2H-tantalum(IV) sulfide in P63/mmc, No. 194, ultrathin sheet, 2-layer stack
functional: WC
density of states within about 0.2 eV of the Fermi level: 0.740 states/eV per atom

Pd1 Pt1 Ru2 Si4 in Pm, No. 6
functional: mBJ
computed gap between filled and empty levels: 0.000 eV

Ga3PAs2 in P3m1, (11-20) surface, 3.9 Å film
functional: r2SCAN+D3(BJ)
ionization energy: 5.6 eV

Ag1 Cu1 Na6 O4 in R-3, No. 148
functional: MACE-MPA-0 (machine-learned potential)
formation energy: -1.1 eV per atom

Janus PtSSe in P3m1, sheet, 1 layer
functional: LDA
remark: doubtful
ionization energy: 6.5 eV

3C-silicon carbide, (110) facet, hydrogen-terminated film, 13.9 Å thick
functional: PBE
electron affinity: 3.4 eV

Cd1 H2 Sn1 Sr1 in P3m1, No. 156, (11-20) facet, film thickness 7.1 Å
functional: HSE06
ionization energy: 4.6 eV

LiGaCl4 (lithium tetrachlorogallate) in C2/m, No. 12, ultrathin sheet, 1 ML
functional: PBE+D3(BJ)
electron affinity: 4.5 eV

calcite-type gallium borate, neutral Ga-on-B antisite defect (Ga_B), 40-atom supercell, referenced to the pure elements
functional: r²SCAN
formation energy: 3.3 eV

Al2 N1 P1 in R3m, No. 160, (11-20) facet, film thickness 8.7 Å
functional: PBE
surface energy: 0.4 J/m²

Si2 Ta1 Ti1 in Pmc21, No. 26
functional: PET-OMat-S (machine-learned potential)
volume: 15 Å³ per atom

ordered InSe0.5S0.5 in R3m, No. 160
functional: rVV10
remark: doubtful: it includes the strain energy of another functional's geometry
formation energy: -0.5 eV per atom